DFT results

At the r²SCAN+rVV10 level, SiCl$_{4}$ adsorbate on OCH$_{3}$-modified α-cristobalite SiO$_{2}$(101) (OCH$_{3}$: 4.9 nm⁻²) (0.61 intact molecules per nm²) (remark: distant slab atoms move, so it may depend on the cell's size; at best metastable, as a reacted form is lower in r2SCAN+rVV10) shows a min. nonbonded d(Cl···O), Cl in adsorbate, O in surface of 3.18 Å and a maximum change in Si–Cl bond length upon adsorption of 0.013 Å.